{"compound": "orthorhombic AlPd9La2", "space_group": "Cmmm, no. 65", "method": "r2SCAN meta-GGA", "mean net atomic charge of La from Bader analysis [e]": 1.68, "mean net atomic charge of Pd from Bader analysis [e]": -0.56, "mean net atomic charge of Al from Bader analysis [e]": 1.69}
{"compound": "tetragonal NiHf4Si", "space_group": "P4/mcc, no. 124", "method": "r2SCAN meta-GGA", "mean net atomic charge of Hf from Bader analysis [e]": 0.81, "mean net atomic charge of Ni from Bader analysis [e]": -1.59, "mean net atomic charge of Si from Bader analysis [e]": -1.66}
{"compound": "tetragonal RuNiYSi2", "space_group": "I-4m2, no. 119", "method": "r2SCAN meta-GGA", "mean net atomic charge of Y from Bader analysis [e]": 1.74, "mean net atomic charge of Ni from Bader analysis [e]": -0.45, "mean net atomic charge of Ru from Bader analysis [e]": -1.29, "mean net atomic charge of Si from Bader analysis [e]": 0.00}
{"compound": "orthorhombic HgCa2SrF8", "space_group": "Pmmm, no. 47", "method": "r2SCAN meta-GGA", "mean net atomic charge of Sr from Bader analysis [e]": 1.71, "mean net atomic charge of Ca from Bader analysis [e]": 1.70, "mean net atomic charge of Hg from Bader analysis [e]": 1.36, "mean net atomic charge of F from Bader analysis [e]": -0.81}
{"compound": "La2NiRh", "space_group": "P21/m", "method": "r2SCAN meta-GGA", "mean net atomic charge of La from Bader analysis [e]": 1.22, "mean net atomic charge of Ni from Bader analysis [e]": -1.01, "mean net atomic charge of Rh from Bader analysis [e]": -1.44}
{"compound": "Ti3Fe2In", "space_group": "P4/mmm", "method": "r2SCAN meta-GGA", "mean net atomic charge of Ti from Bader analysis [e]": 1.13, "mean net atomic charge of Fe from Bader analysis [e]": -1.26, "mean net atomic charge of In from Bader analysis [e]": -0.85}
{"compound": "Zr3PtS", "space_group": "Cmcm", "method": "r2SCAN meta-GGA", "mean net atomic charge of Zr from Bader analysis [e]": 1.43, "mean net atomic charge of Pt from Bader analysis [e]": -2.50, "mean net atomic charge of S from Bader analysis [e]": -1.78}
{"compound": "tetragonal Sn2PdRhSr", "space_group": "I-4m2, no. 119", "method": "r2SCAN meta-GGA", "mean net atomic charge of Sr from Bader analysis [e]": 1.44, "mean net atomic charge of Rh from Bader analysis [e]": -0.81, "mean net atomic charge of Pd from Bader analysis [e]": -0.73, "mean net atomic charge of Sn from Bader analysis [e]": 0.05}
{"compound": "monoclinic TiMn5O12", "space_group": "C2/m, no. 12", "method": "r²SCAN+U+rVV10", "mean net atomic charge of Mn from Bader analysis [e]": 1.99, "mean net atomic charge of Ti from Bader analysis [e]": 2.37, "mean net atomic charge of O from Bader analysis [e]": -1.03}
{"compound": "Co2N", "space_group": "Pnnm", "method": "r2SCAN meta-GGA", "mean net atomic charge of Co from Bader analysis [e]": 0.63, "mean net atomic charge of N from Bader analysis [e]": -1.26}
{"compound": "PtAg4Au", "space_group": "C2/m", "method": "r2SCAN meta-GGA", "mean net atomic charge of Pt from Bader analysis [e]": -0.42, "mean net atomic charge of Ag from Bader analysis [e]": 0.17, "mean net atomic charge of Au from Bader analysis [e]": -0.27}
{"compound": "triclinic C11H16ClNO2", "space_group": "P-1, no. 2", "method": "r²SCAN+rVV10", "mean net atomic charge of C from Bader analysis [e]": 0.26, "mean net atomic charge of H from Bader analysis [e]": 0.11, "mean net atomic charge of O from Bader analysis [e]": -1.23, "mean net atomic charge of N from Bader analysis [e]": -1.32, "mean net atomic charge of Cl from Bader analysis [e]": -0.77}
{"compound": "tetragonal Ga2AuBaGe", "space_group": "I4mm, no. 107", "method": "r2SCAN meta-GGA", "mean net atomic charge of Ba from Bader analysis [e]": 1.28, "mean net atomic charge of Au from Bader analysis [e]": -1.07, "mean net atomic charge of Ga from Bader analysis [e]": 0.21, "mean net atomic charge of Ge from Bader analysis [e]": -0.62}
{"compound": "LaNi2Ga2", "space_group": "P4/nmm", "method": "r2SCAN meta-GGA", "mean net atomic charge of La from Bader analysis [e]": 1.52, "mean net atomic charge of Ni from Bader analysis [e]": -0.62, "mean net atomic charge of Ga from Bader analysis [e]": -0.14}
{"compound": "tetragonal TiCeGe", "space_group": "I4/mmm, no. 139", "method": "r2SCAN meta-GGA", "mean net atomic charge of Ce from Bader analysis [e]": 1.19, "mean net atomic charge of Ti from Bader analysis [e]": 0.76, "mean net atomic charge of Ge from Bader analysis [e]": -1.95}
{"compound": "orthorhombic Pt2Mg3Y", "space_group": "Pmc21, no. 26", "method": "r2SCAN meta-GGA", "mean net atomic charge of Y from Bader analysis [e]": 1.70, "mean net atomic charge of Mg from Bader analysis [e]": 1.51, "mean net atomic charge of Pt from Bader analysis [e]": -3.12}